crystal	symmetry	case	functional	net magnetic moment [μB/atom]	observed
Hf2WVO8	C2/m	-3% biaxial strain in the (001) plane	DFT (PBE)	0.2	-
trigonal LiFe₂IO₆	No. 162	-	PBE+U	0.0	-
trigonal H₂CoO₂	No. 164	-1.5% isotropic strain within the (0001) plane	LDA+U	0.6	-
CsCl-type NiMn	-	-	r2SCAN meta-GGA	2.4	-
HfVSe4	-	sheet	DFT (PBEsol)	0.2	-
orthorhombic CuZn₄O₅	No. 44	-	DFT (PBEsol)	0.1	-
tetragonal CaMnSO₂	No. 123	2 GPa	DFT (PBE)	0.0	-
LiYCr3O8	P3m1	-	PBE+U	0.5	-
orthorhombic LuFePt	No. 74	-	DFT (PBE)	0.8	-
cubic Ni₄TiSiO₈	No. 216	in the Ni₄TiGeO₈ lattice	DFT (PBEsol)	0.6	-
BaVS3	P63/mmc	+1.5% shear strain between [0001] and [1-100]	DFT (PBEsol)	0.1	-
tetragonal CoPd	No. 123	-	r2SCAN meta-GGA	1.2	CoPd (Fm-3m): saturation moment per atom = 1.16 μB (extrapolated to 0 K and infinite field, magnetic induction)
tetragonal SrCaRu₂O₆	No. 121	-	r2SCAN meta-GGA	0.4	-
trigonal CuGe₂SnO₅	No. 156	+1.5% isotropic strain within the (0001) plane	rev-vdW-DF2	0.0	-
monoclinic Pt₂CoNi	No. 10	-	DFT (PBE)	0.8	-
tetragonal MnFeSb	No. 129	-	DFT (PBE)	0.0	-